Calculated properties

Q: What does r2SCAN meta-GGA give for La8RuRhIr2 in P2/m?
A: The ρλ product along the least favorable axis is 29.0 ×10⁻¹⁶ Ω m².

Q: What does r2SCAN meta-GGA give for BaAgAu2Zn in I-4m2?
A: The ρλ product along the least favorable axis is 15.7 ×10⁻¹⁶ Ω m².

Task: estimate the r2SCAN meta-GGA result for YPd3Si2 in C2/m.
Answer: ρλ product along the least favorable axis 27.1 ×10⁻¹⁶ Ω m²

Q: What does r2SCAN meta-GGA give for V12Zn3Ge in Pmmm, No. 47?
A: The ρλ product along the least favorable axis is 26.2 ×10⁻¹⁶ Ω m².

Q: What does r2SCAN meta-GGA give for BaRh2O6 in P-31m, No. 162?
A: The ρλ product along the least favorable axis is 347 ×10⁻¹⁶ Ω m².

Task: estimate the r²SCAN+rVV10 result for La2AgSb in P4/mmm, No. 123.
Answer: ρλ product along the least favorable axis 24.0 ×10⁻¹⁶ Ω m² and transport spin polarization -12 %

Q: What does r2SCAN meta-GGA give for LaPtSn2 in Immm, No. 71?
A: The ρλ product along the least favorable axis is 41.1 ×10⁻¹⁶ Ω m².

Q: What does r²SCAN+rVV10 give for Pd2RhTe6 in C2/m?
A: The ρλ product along the least favorable axis is 73.7 ×10⁻¹⁶ Ω m².

Q: What does r²SCAN+rVV10 give for Eu4Bi2O in I4/mmm, No. 139?
A: The ρλ product along the least favorable axis is 444 ×10⁻¹⁶ Ω m² and the transport spin polarization is 100 %.

Task: estimate the r2SCAN meta-GGA result for FeCo7Rh2 in P-1, No. 2.
Answer: ρλ product along the least favorable axis 10.8 ×10⁻¹⁶ Ω m² and transport spin polarization 57 %

Task: estimate the r2SCAN meta-GGA result for Mg2Rh5GeB2 in P4/mbm.
Answer: ρλ product along the least favorable axis 36.6 ×10⁻¹⁶ Ω m²

Q: What does r2SCAN meta-GGA give for AgAu5In in C2/c, No. 15?
A: The ρλ product along the least favorable axis is 15.3 ×10⁻¹⁶ Ω m².

Task: estimate the r2SCAN meta-GGA result for D022 HfAl3 in I4/mmm.
Answer: ρλ product along the least favorable axis 16.0 ×10⁻¹⁶ Ω m²

Q: What does r2SCAN meta-GGA give for CaAuGa in Pnma, No. 62?
A: The ρλ product along the least favorable axis is 28.6 ×10⁻¹⁶ Ω m².

Task: estimate the r2SCAN meta-GGA result for SrCu2In2 in C2/m, No. 12.
Answer: ρλ product along the least favorable axis 15.5 ×10⁻¹⁶ Ω m²

Task: estimate the r2SCAN meta-GGA result for Cr3P in I-4, No. 82.
Answer: ρλ product along the least favorable axis 158 ×10⁻¹⁶ Ω m²